First-principles data

Within revPBE, TaNiAl2 [I-4m2] is found to have a theoretical band gap of 0.00 eV. Within PBEsol, the (001) surface of zirconium oxide (ZrO₂) [Pnma] (9.7 Å thin film) is found to have a theoretical band gap of 3.94 eV. Experiment gives bulk ZrO2 (phase not stated) a band gap of 5.8 eV (indirect). an orthorhombic iridium monosilicide(100) slab (13.9 Å thin film) was studied in PBE, where its theoretical band gap equals 0.00 eV. A sheet of Ge2PbC3 [P3m1] (1 layer) was studied in rev-vdW-DF2, where its theoretical band gap equals 0.00 eV. Within PBEsol, a PtAu(101̄0) slab [R3̄m] (5.7 Å thin film) is found to have a theoretical band gap of 0.00 eV. In the lab, bulk Au0.5Pt0.5 (alloy) shows a band gap of 0 eV (metallic, no gap). Within PBE, Y2CSe [R-3m] is found to have a theoretical band gap of 0.00 eV. Within HSE06, zinc-blende aluminium phosphide [F4̄3m] is found to have a theoretical band gap of 2.31 eV. Experimentally, AlP (F-43m) has a band gap of 2.45 eV (300 K, indirect). Within LDA, the (100) surface of TiNiGe2 [Pmn21] (3.9 Å film) is found to have a theoretical band gap of 0.00 eV. Within RPBE, ordered CdTe₀.₅S₀.₅ [P4̄m2] is found to have a theoretical band gap of 0.57 eV. an ordered Ga₀.₆Al₀.₄As(100) slab [Imm2] (8.1 Å thin film) was studied in PBE, where its theoretical band gap equals 1.16 eV. Experiment gives Ga0.6Al0.4As (alloy, F-43m) a band gap of 1.92 eV (film, 296 K, band-edge photoluminescence peak energy, composition by AES). a WMo₂(100) slab [Fmmm] (6.3 Å thin film) was studied in r2SCAN, where its theoretical band gap equals 0.00 eV. Within HSE06@PBE, an AlIn₂Ga₃As₆(101̄0) slab [P31m] (6.1 Å thin film) is found to have a theoretical band gap of 1.37 eV.